Simulation summary

r²SCAN gives the (1 0 0) Ca2HfO4 surface (Pbam) (8.5 Å thick layer) a surface energy of 1.60 J/m2. MS-PBEl predicts that Li2CdSb (Fm-3m) (remark: doubtful) has a mean Fermi velocity of 9.963 10⁵ m/s. r²SCAN gives MgZn3Cd6S2Te8 (P1) a density of 5.352 g/cm³, a mean distance to the nearest neighbour of 2.607 Å, a lattice constant a of 7.657 Å, a lattice constant b of 7.657 Å, a lattice constant c of 11.73 Å and a mean distance from Mg to its nearest neighbour of 2.443 Å. r²SCAN predicts that a Co atom occupying a Si lattice site (Co_Si) in dizirconium silicide (Zr2Si) (I4/mcm) (substitution level 1/8) has a lattice constant a of 6.587 Å, a lattice constant c of 5.332 Å, a mean distance from the doped site to its 10 nearest neighbours of 2.756 Å and a change in volume per atom of -0.620 %. HSE predicts that a B atom occupying a C lattice site (B_C) (site 2 of 2) in Ti5C4N (R-3m) (substitution level 1/16) has a substitution energy of 1.17 eV. PET-OMat-S (machine-learned potential) gives the (0001) MnNiSe3 surface (R-3) (10.5 Å thick layer) a surface energy of -0.02 J/m2. MS-PBEl gives Hf6TiMoC6N2 (Imm2) a volume of 11.7 Å³/atom. GGA-PBEsol gives a Nb atom occupying a Te lattice site (Nb_Te) in potassium trithiotellurite (K2TeS3) (P21/c) (substitution level 1/4) (remark: doubtful: the moment doesn't fit the electron count, so bands are partly filled on this k-mesh) a theoretical widest gap near the Fermi level of 0.697 eV and a theoretical gap between filled and empty levels of 0.000 eV. rVV10 predicts that a (100)-oriented film of Pb2SnS3 (approx. thickness: 8 Å, orientation: {110} (parent cubic basis), substitution: Cd for outermost Pb) has an ionization energy of 5.18 eV. r²SCAN gives a neutral C interstitial in Tc2P3 (C2/m) (30-atom cell, P-rich) a defect formation energy of 3.27 eV. GGA-PBEsol gives a K atom occupying a Sr lattice site (K_Sr) in brownmillerite-type Sr2In2O5 (12.5% K doping) (remark: doubtful: the moment doesn't fit the electron count, so bands are partly filled on this k-mesh) a net spin moment of the cell of 0.667 μB and a largest spin moment on one atom of 0.094 μB. PBEsol+U predicts that the (010) surface of Ca5ZnO6 (C2/m) (10.0 Å film) (remark: doubtful: it includes the strain energy of another functional's geometry) has a surface energy of 1.38 J/m2. HSE gives the (1 0 0) Pd5Se surface (C2/m) (11.5 Å thick layer) (remark: doubtful: it includes the strain energy of another functional's geometry) a surface energy of 1.08 J/m2. BEEF-vdW predicts that a neutral Zn-on-Hf antisite (site 1 of 2) in Hf4ZnInC2 (P-6m2) (32-atom cell) has a density of states within about 0.4 eV of the Fermi level of 0.513 states/eV per atom. r2SCAN+rVV10 gives Re substituting for Hf (10-fold site) in Hf3Te2 (I4/mmm) (1 in 15) a substitution energy of 0.60 eV. r2SCAN+rVV10 gives a P atom occupying a Se lattice site (P_Se) (site 4 of 4) in SnSb4Se7 (P-3m1) (substitution level 1/28) a lattice constant a of 4.049 Å, a lattice constant c of 22.57 Å, a mean distance from the doped site to its 6 nearest neighbours of 2.851 Å and a change in volume per atom of -1.150 %. HSE gives an As atom occupying a Se lattice site (As_Se) (site 2 of 3) in Cd2Zn4S3Se3 (Pmm2) (substitution level 1/6) a theoretical widest gap near the Fermi level of 1.485 eV and a theoretical gap between filled and empty levels of 0.000 eV. r²SCAN gives an Al atom occupying an In lattice site (Al_In) in U2Ni2In (P4/mbm) (substitution level 1/6) (remark: doubtful: it includes the strain energy of another functional's geometry) a substitution energy of -0.25 eV. GGA-PBEsol predicts that Cu3AsS4 (I-42m) has a density of states within about 0.4 eV of the Fermi level of 0.270 states/eV per atom. v2-sregTM predicts that the (110) surface of ZrTiAg (I4mm) (8.7 Å film) has a density of states within about 0.2 eV of the Fermi level of 1.357 states/eV per atom. MS0 predicts that Si substituting for Pt in B20 PtAl (P213) (6.25% Si) has a density of states within about 0.4 eV of the Fermi level of 0.218 states/eV per atom. r2SCAN+rVV10 predicts that Y4In2O9 (Cm) (remark: doubtful: it includes the strain energy of another functional's geometry) has an energy of mixing from Y2O3 and In2O3 in the C2/m structure of 35.37 meV/atom. GGA-PBEsol gives a (11-20)-oriented film of NiAuIn2 (thickness ~8 Å, Sn replacing the outermost In atoms) a density of states within about 0.2 eV of the Fermi level of 0.553 states/eV per atom. r²SCAN gives Al substituting for Si in Ca3SiO5 (P63mc) (1 in 4) (remark: doubtful) a substitution energy of 1.98 eV. GGA-PBEsol gives Sr2CdTeO6 (C2/m) an elastic Debye temperature of 333.4 K. r²SCAN gives Ag2HgGeTe4 (I-4) a lattice constant a of 6.416 Å, a lattice constant c of 12.55 Å, a density of 6.425 g/cm³, a mean distance to the nearest neighbour of 2.694 Å and a mean distance from Te to its 4 nearest neighbours of 2.760 Å. MACE-MPA-0 (machine-learned potential) gives the (001) surface of Mg2Ni4C (I41/amd) (16.8 Å film) a surface energy of 1.50 J/m2. r²SCAN gives the (1 1 0) VRuCoGa surface (F-43m) (8.2 Å thick layer) (remark: doubtful) a work function of 4.59 eV. GGA-PBEsol predicts that an O atom occupying a B lattice site (O_B) in BaIr2B2 (I4/mmm) (substitution level 1/10) has a density of states within about 0.4 eV of the Fermi level of 0.322 states/eV per atom. HSE gives a neutral Ti vacancy (site 1 of 2) in Ti5TaIr2 (P-4m2) (32-atom cell, from the pure elements) (remark: doubtful: it includes the strain energy of another functional's geometry) a defect formation energy of 3.07 eV. GGA-PBEsol gives a neutral La interstitial in CsLaPbF6 (P3) (27-atom cell, from the pure elements) a defect formation energy of -0.51 eV. r²SCAN predicts that a Sr atom occupying a Ta lattice site (Sr_Ta) in fergusonite yttrium orthotantalate (C2/c) (substitution level 1/4) (remark: doubtful) has a largest spin moment on one atom of 0.567 μB.